First-principles data

Compound & Space group & Case & Theory & Remark & Result \\
\hline
purple gold (AuAl$_2$) & - & neutral vacancy on the gold sublattice, cell size N$_{atoms}$ = 24 & DFT-r2SCAN & - & near-Fermi-level density of states (DOS, window half-width ≈ 0.4 eV) 0.298 states/eV per atom \\
WIr$_3$O$_8$ & #65 & phosphorus incorporated on the oxygen sublattice (site 1 of 3), 1 of 16 replaced & r²SCAN+rVV10 & - & near-Fermi-level density of states (DOS, window half-width ≈ 0.4 eV) 0.380 states/eV per atom \\
Si$_3$CGe$_2$ & #8 & - & DFT-PBEsol & - & near-Fermi-level density of states (DOS, window half-width ≈ 0.4 eV) 0.099 states/eV per atom \\
Sn$_2$GeSi & #156 & - & LAK & - & near-Fermi-level density of states (DOS, window half-width ≈ 0.4 eV) 0.084 states/eV per atom \\
Pd2Si & Pnma & Au substituting for Pd (4-fold site), 1 in 16 & DFT-PBE & - & near-Fermi-level density of states (DOS, window half-width ≈ 0.4 eV) 0.183 states/eV per atom \\
Ta2Nb3Mo & P-3m1 & - & DFT-PBEsol & - & near-Fermi-level density of states (DOS, window half-width ≈ 0.4 eV) 1.073 states/eV per atom; mixing enthalpy with respect to Pm$\bar{3}$m TaNb and Pm$\bar{3}$m NbMo 5.667 meV/atom \\
PtSeTe & #156 & chlorine incorporated on the selenium sublattice, 1 of 9 replaced & DFT-PBE & - & near-Fermi-level density of states (DOS, window half-width ≈ 0.4 eV) 0.343 states/eV per atom \\
HfZrC$_2$ & #166 & neutral hafnium on the zirconium site, cell size N$_{atoms}$ = 28 & DFT-PBEsol & - & near-Fermi-level density of states (DOS, window half-width ≈ 0.4 eV) 0.141 states/eV per atom \\
beta-MoGe$_2$ & #139 & neutral carbon interstitial, cell size N$_{atoms}$ = 27 & DFT-PBE & - & near-Fermi-level density of states (DOS, window half-width ≈ 0.4 eV) 0.273 states/eV per atom \\
InAl3C3 & P-6m2 & N substituting for C (5-fold site), 8.33% N & DFT (LDA) & - & near-Fermi-level density of states (DOS, window half-width ≈ 0.4 eV) 0.223 states/eV per atom \\
NbWC & P4/nmm & Ta substituting for Nb, 1 in 8 & SCAN & - & near-Fermi-level density of states (DOS, window half-width ≈ 0.4 eV) 0.477 states/eV per atom \\
NbVN$_2$ & #174 & neutral vacancy on the vanadium sublattice (site 3 of 3), cell size N$_{atoms}$ = 36 & DFT-PBEsol & - & near-Fermi-level density of states (DOS, window half-width ≈ 0.4 eV) 0.315 states/eV per atom \\
CoNi3Si8 & P4/mmm & Fe substituting for Ni (site 2 of 2), 1 in 12 & DFT (LDA) & - & near-Fermi-level density of states (DOS, window half-width ≈ 0.4 eV) 0.174 states/eV per atom \\
hcp Mg & #194 & - & PW91 & - & near-Fermi-level density of states (DOS, window half-width ≈ 0.4 eV) 0.389 states/eV per atom \\
CrMoN$_2$ & #156 & carbon incorporated on the nitrogen sublattice (site 1 of 4), 25% C doping & DFT-PBE & doubtful & near-Fermi-level density of states (DOS, window half-width ≈ 0.4 eV) 0.495 states/eV per atom \\
Zr$_3$NbMo$_2$N$_6$ & #8 & - & DFT-PBEsol & - & near-Fermi-level density of states (DOS, window half-width ≈ 0.4 eV) 0.319 states/eV per atom \\